Cl3GaRb (P2_1/c) by r2SCAN+rVV10 shifted to the HSE06 gap -> lowest photon energy with direct absorption coefficient α_dir ≥ 1 μm⁻¹ 5.33 eV, calculated onset–gap separation (E_onset − E_gap) 0.03 eV, lowest photon energy with direct absorption coefficient α_dir ≥ 10 μm⁻¹ 5.34 eV, direct absorption coefficient at 589 nm 0.00 per μm, η_max of an ideal 0.5 μm thick solar cell (direct transitions only) 0.0 %